{"formula": "(001) Ag8 Al1 surface", "sg": "#139", "case": "film 6.1 angstroms in thickness", "xc": "r²SCAN", "electron work function [eV]": 4.31}
{"formula": "(11-20) Ag2 Ga1 Sc4 Zn1 surface", "sg": "#166", "case": "film 11.8 angstroms in thickness", "xc": "r²SCAN", "electron work function [eV]": 3.85}
{"formula": "(0001) Au2 Cu1 Zn4 surface", "sg": "#166", "case": "film 13.6 angstroms in thickness", "xc": "HSE", "electron work function [eV]": 4.00}
{"formula": "(010) B2 Ca1 Rh2 surface", "sg": "#70", "case": "film 9.2 angstroms in thickness", "xc": "HSE", "electron work function [eV]": 4.21}
{"formula": "(11-20) Al1 O1 Zr6 surface", "sg": "#148", "case": "film 8.4 angstroms in thickness", "xc": "HISS", "electron work function [eV]": 3.66}
{"formula": "(001) Bi2 Ca3 Pd4 surface", "sg": "#12", "case": "film 8.9 angstroms in thickness", "xc": "HSEsol+SOC", "electron work function [eV]": 2.59}
{"formula": "Pd1 Ti2", "case": "slab cut parallel to the (101) plane, around 12 angstroms thick, outermost titanium swapped out for bismuth", "xc": "GGA-PBEsol", "electron work function [eV]": 4.36}
{"formula": "Mo2 S3 Se3 V1", "sg": "#8", "case": "atomically thin sheet, 1-layer-thick film", "xc": "rev-vdW-DF2", "remark": "doubtful", "electron work function [eV]": 5.64}
{"formula": "(11-20) Co1 Cu1 Pt2 surface", "sg": "#160", "case": "film 8.0 angstroms in thickness", "xc": "HSE", "electron work function [eV]": 4.68}
{"formula": "vanadyl molybdate (VMoO₅)", "sg": "#8", "case": "(010) surface, film 9.3 angstroms in thickness", "xc": "r²SCAN", "electron work function [eV]": 5.04}
{"formula": "Al3 Ti2 Zn1", "case": "slab cut parallel to the (100) plane, thickness ≈ 8 Å, indices referred to the ordered cell", "xc": "vdW-DF-cx", "electron work function [eV]": 4.26}
{"formula": "(110) La2 O1 surface", "sg": "#123", "case": "film 10.2 angstroms in thickness", "xc": "BLYP", "electron work function [eV]": 1.20}